Computed values

Task: estimate the rigid-ion Morse (force field) result for SnGeO₄ (100) (space group No. 119) (t_film = 3.9 Å).
Answer: surface energy γ 1.67 J/m^2